DFT results

TiTaCN (R3m), neutral vacant titanium site (Va_Ti), 28 atoms per supercell, pure elements as reference by PET-OMAD-S (machine-learned potential) → E_f 4.5 eV